1. Ir4Sn3Pb5 (P-43m): optB86b-vdW K0 102 GPa
2. RuNbSi (#187): PET-OMAD-S (machine-learned potential) K0 228 GPa
3. Ca2MgN6C6O6 (R-3): PBEsol K0 72 GPa
4. SnCaSeO6 (#149): PBEsol K0 108 GPa
5. InLuC3N6 (#161): HSE06 K0 83 GPa
6. Zn4CuIr (#123): HSE06 K0 77 GPa
7. AuRb3I2 (#71): HSE03 K0 10 GPa
8. Ru2LaB2 (#70): PBEsol K0 182 GPa
9. CsRbPdH4 (Pmmm): N12 K0 13 GPa
10. LaCuZnAl2 (I-4m2): PET-MAD-S 1.6 (machine-learned potential) K0 84 GPa
11. Hg3PbSe2Te2 (#8): PET-OMat-S (machine-learned potential) K0 26 GPa
12. TaSnSe2 (P-6m2): MACE-MPA-0 (machine-learned potential) K0 59 GPa